Computed values

## Zr Σ7(21-30) grain boundary with Au and Cu solutes
PBE results
GB energy: -0.168 J/m2
ΔE_seg: -0.975 eV per solute
grain-boundary expansion eGB: 0.672 angstrom

## BaCoGd2O5 (Immm)
r2SCAN+U results
ΔHf: -3.07 eV/atom

## ZnTe, doped with 10^16.9 cm⁻³ Cu, grown at 520 °C with anion share 1
r2SCAN results
log₁₀ of the hole density in cm⁻³: 18.07
thermal ionisation energy of the acceptor: 0.0873 eV
dopant supersaturation: -0.868 eV

## BaPtTl(111) slab (P4/nmm)
r²SCAN results
surface energy γ: 0.47 J/m2

## AlH5Na2 (C2/c)
r²SCAN results
cell volume per atom: 10.7 Å³ per atom

## Cl2F8Ra5 (R3m), element: F, temperature: 800, vacancies: 0
PET-MAD corrected by r2SCAN, by classical dynamics results
log₁₀ F tracer diffusivity (or upper bound) in the defect-free crystal at 800 K from MD with a DFT-corrected potential: -5.49 cm²/s
log₁₀ of the 800 K F ionic conductivity σ (defect-free lattice, may be an upper limit): -0.57 log₁₀ of S/cm
Ea for F diffusion (perfect lattice, DFT-corrected MLIP-MD): 0.30 eV

## CaRbSb(001) slab (P4/nmm)
r2SCAN+rVV10 results
surface energy γ: 0.22 J/m2

## Na2S2Sn (Pnma)
r2SCAN+rVV10 results
net magnetization: 0.00 μB per atom